{"compound": "wurtz-stannite Cu₂ZnSiS₄", "method": "r2SCAN+D3(BJ)", "formation energy [eV per atom]": -0.73}
{"compound": "LuMgNS", "space_group": "P4/mmm", "method": "PET-OMat-S+D3(BJ) (machine-learned potential)", "formation energy [eV per atom]": -1.57}
{"compound": "AgAuO₂", "space_group": "Pmna", "method": "r²SCAN", "formation energy [eV per atom]": -0.21}
{"compound": "Al₈Sc₃Ba", "space_group": "P3m1", "method": "r²SCAN", "formation energy [eV per atom]": -0.35}
{"compound": "Zn₂Hf", "space_group": "P6/mmm", "method": "LDA", "formation energy [eV per atom]": -0.28}
{"compound": "SnNi₂Sb", "space_group": "R3̄m", "method": "LDA", "formation energy [eV per atom]": 0.00}
{"compound": "YLaH₄", "space_group": "P4/mmm", "system": "SL with (m, n) = (1, 1)", "method": "RPA@r2SCAN", "formation energy [eV per atom]": -0.70}
{"compound": "Co₄YLa₃", "space_group": "Imm2", "method": "PBEsol", "formation energy [eV per atom]": -0.09}